DFT results

With HSE06 on r²SCAN geometries, we obtain for a Zn atom (bonded to 4 O; to 5 O without the defect; 3.63 Å from the defect) at an O vacancy holding one H (charge +1; as H on metal; the missing O was bonded to 2 In and 1 Ga; nearest metals In at 2.0 Å, In at 2.2 Å, Ga at 2.9 Å, Ga at 3.1 Å and Zn at 3.2 Å) in amorphous InGaZnO4 with a low mass density of 5.53 g cm⁻³ (remark: such values missed their lab check; a learned potential made the glass) a quadrupole coupling C_Q of ⁶⁷Zn of -21.7 MHz.
Calculations on a Zn atom (bonded to 4 O; 3.36 Å from the defect) at interstitial H (charge +1; as a hydroxyl; nearest metals Zn at 2.6 Å, Zn at 2.6 Å, In at 2.6 Å, Zn at 2.8 Å and Zn at 2.8 Å) in a-InGaZnO (In:Ga:Zn = 5:1:6) with HSE06 on r²SCAN geometries (remark: such values missed their lab check; a learned potential made the glass; includes a lasting rearrangement of the glass) yield a quadrupole coupling C_Q of ⁶⁷Zn of -14.4 MHz.
Calculations on a Zn atom (bonded to 4 O; 3.38 Å from the defect) at an O vacancy holding two H (charge 0; as two H on metals; the missing O was bonded to 1 In, 1 Ga and 2 Zn; nearest metals In at 1.9 Å, Zn at 2.4 Å, Zn at 2.4 Å, Ga at 2.7 Å and Zn at 3.4 Å) in amorphous In-Ga-Zn oxide (In:Ga:Zn = 1:1:2) with r²SCAN (remark: such values missed their lab check; a learned potential made the glass; includes a lasting rearrangement of the glass) yield a quadrupole coupling C_Q of ⁶⁷Zn of 33.4 MHz and a field-gradient asymmetry η of 0.62.